Within rev-vdW-DF2, CHCHCHC adsorbed on the Ru(0001) surface (remark: this method missed its lab check) is found to have a formation energy w.r.t. CH4(g) + H2(g) of 3.01 eV. Within RPBE//rev-vdW-DF2, Ni/Si-terminated NiSi(111) with adsorbed CH3CH(CH3)NCHCHNC(CH3)CH3 (remark: the same calculation in rev-vdW-DF2 missed its lab check; the surface itself rearranges) is found to have a formation energy w.r.t. CH4(g) + NH3(g) + H2(g) of 9.03 eV. P2 adsorbed on the Mo(321) surface was studied in r2SCAN+rVV10//rev-vdW-DF2 (remark: the same calculation in rev-vdW-DF2 missed its lab check; some starts fell apart, so it may be short-lived), where its formation energy w.r.t. PH3(g) + H2(g) equals -4.05 eV. Within DD-PBE0, interstitial oxygen in low-density amorphous InGaZnO4 (5.24 g/cm³) (at a site where it rests at charge 0 as a peroxide ion, with O bonded to Ga at 1.91 Å, Ga at 1.95 Å, and O bonded to In at 2.17 Å, Fermi level at the conduction band minimum, against ½O2) (remark: a learned potential made the glass; not checked against measurements, and a related check on crystals missed; a single hole may be bound too weakly; one site in one model; a lower form of another sort isn't counted) is found to have an E_form, charge state -1 of 0.02 eV. CH2CH on Si-terminated Mo5Si3(110) was studied in r2SCAN+rVV10//rev-vdW-DF2 (remark: the same calculation in rev-vdW-DF2 missed its lab check), where its formation energy w.r.t. CH4(g) + H2(g) equals 1.85 eV. interstitial fluorine in amorphous gallium zinc oxide (Ga:Zn = 1:2) (site of a three-coordinate fluoride anion at charge -1, F bound to two Zn atoms at 1.99 and 2.12 Å and one Ga at 2.01 Å, Fermi energy at the conduction band edge, with respect to ½F2) was studied in HISS (remark: a learned potential made the glass; not checked against measurements; one site in one model), where its E_form, charge state -1 equals -4.01 eV. CH3C(C)OH adsorbed on the Ir(111) surface was studied in r2SCAN+rVV10//rev-vdW-DF2 (remark: the same calculation in rev-vdW-DF2 missed its lab check), where its formation energy w.r.t. CH4(g) + H2O(g) + H2(g) equals 2.31 eV. Mo(NH2)(HI)I adsorbed on Mo/N-terminated β-Mo2N(001) was studied in RPBE//rev-vdW-DF2 (remark: the same calculation in rev-vdW-DF2 missed its lab check; some starts fell apart, so it may be short-lived), where its formation energy relative to Mo(s), HI(g), NH3(g) and H2(g) equals -1.47 eV.